rubidium terbium fluoride Rb₃TbF₆ (space group No. 14) by a symmetry test for piezoelectricity -> largest ratio of the squared effective piezoelectric coefficient e31,f to the absolute permittivity 0.0 GPa, hydrostatic charge constant (d_h) 0.0 pC/N, maximum shear-mode piezoelectric charge coefficient 0.0 pC/N, highest piezoelectric coupling k² for thickness-shear vibration 0.0 %
Rb4Ta3SbO12 (space group R-3m) by a symmetry test for piezoelectricity -> largest ratio of the squared effective piezoelectric coefficient e31,f to the absolute permittivity 0.0 GPa, hydrostatic charge constant (d_h) 0.0 pC/N, maximum shear-mode piezoelectric charge coefficient 0.0 pC/N, highest piezoelectric coupling k² for thickness-shear vibration 0.0 %